{"formula": "a-Hf0.78Mg0.22O1.78", "xc": "r²SCAN+rVV10", "remark": "a learned potential made the glass", "average Born effective charge of Hf [e]": 4.90, "average Born effective charge of Mg [e]": 2.19, "average Born effective charge of O [e]": -2.42}
{"formula": "amorphous Ge38As28Se34", "xc": "r²SCAN+rVV10", "remark": "a learned potential made the glass", "average Born effective charge of As [e]": -0.31, "average Born effective charge of Ge [e]": 1.97, "average Born effective charge of Se [e]": -1.95}
{"formula": "amorphous Sn79Zn21 oxide", "xc": "r²SCAN+rVV10", "remark": "a learned potential made the glass", "average Born effective charge of O [e]": -2.06, "average Born effective charge of Sn [e]": 4.07, "average Born effective charge of Zn [e]": 2.24}
{"formula": "a-Si0.57Ca0.43OxNy (N/(N+O) = 0.31)", "xc": "r²SCAN+rVV10", "remark": "a learned potential made the glass", "average Born effective charge of Ca [e]": 2.38, "average Born effective charge of N [e]": -2.23, "average Born effective charge of O [e]": -1.91, "average Born effective charge of Si [e]": 3.02}